{"compound": "Cs2AgNdBr6", "space_group": "Fm-3m", "method": "r2SCAN+rVV10", "crystal density [g/cc]": 4.56, "energy relative to competing phases [meV per atom]": 17}
{"compound": "PtSnO4", "space_group": "Cmmm", "method": "hybrid DFT (HSE06)", "calculated smallest direct band-gap energy E_g,dir [eV]": 1.49, "crystal density [g/cc]": 9.20, "energy relative to competing phases [meV per atom]": 12}